Simulation summary

Crystal  Symmetry  Case  Functional  Volume [Å3/atom]
Pt2Ge  P63/mmc  at 6 GPa  PBEsol  14.8